Within PBE, orthorhombic YCrO3(1 0 0) surface (11.2 Å thin film) (remark: not the ground state) is found to have a surface energy of 1.38 J/m2. Within LDA, ordered CdS0.8Te0.2(11-20) surface (R3m, rhombohedral) (8.4 Å thin film) (remark: doubtful: it includes the strain energy of another functional's geometry) is found to have a surface energy of 0.42 J/m2. Within PET-MAD-S 1.6 (machine-learned potential), ordered Sb2Se0.5Te2.5(0 1 0) surface (C2/m, monoclinic) (8.5 Å thin film) is found to have a surface energy of 0.22 J/m2. Within revPBE, WC-type ZrTe(11-20) surface (15.2 Å thin film) (remark: doubtful: it includes the strain energy of another functional's geometry) is found to have a surface energy of 0.92 J/m2. Cd2Zn3S3Te2(11-20) surface (R3m, rhombohedral) (8.4 Å thin film) was studied in r²SCAN+D4 (remark: doubtful: it includes the strain energy of another functional's geometry), where its surface energy equals 0.29 J/m2. Within PW91, ordered InP0.5As0.5(11-20) surface (R3m, rhombohedral) (4.3 Å thin film) (remark: doubtful: it includes the strain energy of another functional's geometry) is found to have a surface energy of 0.41 J/m2. Within rev-vdW-DF2, Co2Cu(0 0 1) surface (P2/m, monoclinic) (6.1 Å thin film) (remark: doubtful: it includes the strain energy of another functional's geometry) is found to have a surface energy of 1.92 J/m2. Within MEAM (force field), the (10-10) surface of CoPd (R-3m) (6.1 Å film) is found to have a surface energy of 2.01 J/m2. Within PBEsol, rock-salt ZrN(1 1 0) surface (Fm-3m, cubic) (11.4 Å thin film) (remark: doubtful: it includes the strain energy of another functional's geometry) is found to have a surface energy of 2.99 J/m2. The (010) surface of Mg2Zn3Te5 (R3m) (4.4 Å film) was studied in PBEsol, where its surface energy equals 0.27 J/m2. Within PBE, NiAl3(0 1 0) surface (C2/m, monoclinic) (5.6 Å thin film) (remark: doubtful: it includes the strain energy of another functional's geometry) is found to have a surface energy of 1.18 J/m2. The (11-20) surface of Ga5N2P2As (R3m) (7.2 Å film) was studied in PET-OMAD-S (machine-learned potential), where its surface energy equals 0.46 J/m2. PdCo2(10-10) surface (P6_3/mmc, hexagonal) (7.2 Å thin film) was studied in MEAM (force field), where its surface energy equals 1.98 J/m2. Within SevenNet-l3i5 (machine-learned potential), ordered MgS0.6Te0.4(1 0 0) surface (I-4m2, tetragonal) (6.4 Å thin film) is found to have a surface energy of 0.44 J/m2. Within MACE-MPA-0 (machine-learned potential), the (001) surface of TiNbN2 (I41/amd) (8.6 Å film) is found to have a surface energy of 1.03 J/m2. Within SevenNet-0 (machine-learned potential), Pd(0 0 1) surface (Fd-3m, cubic) (6.6 Å thin film) is found to have a surface energy of 1.54 J/m2. When Pd (fcc, Fm-3m) is measured, the mean surface energy is 2.1 J/m². Within PET-OMAD-S (machine-learned potential), the (010) surface of Sc3AlN4 (C2/m) (4.6 Å film) is found to have a surface energy of 3.00 J/m2. CoCuGeSi(0 1 0) surface (Pmn2_1, orthorhombic) (5.6 Å thin film) was studied in LDA (remark: doubtful: it includes the strain energy of another functional's geometry), where its surface energy equals 1.87 J/m2. Within r2SCAN, HfNbC2(1 1 0) surface (P4/mmm, tetragonal) (6.8 Å thin film) is found to have a surface energy of 1.61 J/m2. Within PBEsol, CsNC(0 1 0) surface (Amm2, orthorhombic) (14.4 Å thin film) is found to have a surface energy of 0.13 J/m2. The (11-20) surface of MgCdS2 (P3m1) (10.2 Å film) was studied in PBE+D3 (remark: doubtful: it includes the strain energy of another functional's geometry), where its surface energy equals 0.61 J/m2. Within LDA, the (100) surface of NaMnP (P4/nmm) (3.8 Å film) (remark: doubtful: it includes the strain energy of another functional's geometry) is found to have a surface energy of 1.31 J/m2. The (11-20) surface of CdSnSb2 (R3m) (9.4 Å film) was studied in PBE, where its surface energy equals 0.32 J/m2. Within LDA+U, α-PbO2-type TiO2(0 0 1) surface (9.8 Å thin film) (remark: doubtful: it includes the strain energy of another functional's geometry) is found to have a surface energy of 1.61 J/m2. When TiO2 (rutile, P42/mnm) is measured, the mean surface energy is 2.2 J/m² (surface enthalpy).